DFT results

When LaY<sub>15</sub>O<sub>24</sub>(001) [C2] (outermost layer YO<sub>2</sub>, subsurface O, from the bulk band edges) is calculated with DFT-r2SCAN, the CBM depth below vacuum is 0.59 eV.